| crystal | space group | case | functional | remark | formation enthalpy [eV/atom] |
|---|---|---|---|---|---|
| Cd3Zn5S6Te2 | P3m1 | - | r²SCAN | - | -0.78 |
| gold nickel indium antimonide AuNi2InSb | P3m1 | - | r²SCAN | - | -0.16 |
| AgAlSiS4 | C2 | - | PET-OMAD-S (machine-learned potential) | - | -0.68 |
| BaMoPO6 | P312 | - | PBEsol | - | -2.36 |
| inverse perovskite La3InO | - | - | MACE-MPA-0 (machine-learned potential) | - | -1.50 |
| copper indium germanide Cu9In2Ge | I4/mmm | I4/mmm atomic arrangement with 67% mixed pairs | r²SCAN | - | 0.04 |
| vanadium telluride V5Te2 | I4/mmm | - | PET-OMat-S (machine-learned potential) | doubtful: it includes the strain energy of another functional's geometry | -0.11 |
| LaPt2Ga2 intermetallic | P4/nmm | - | PBEsol | - | -0.98 |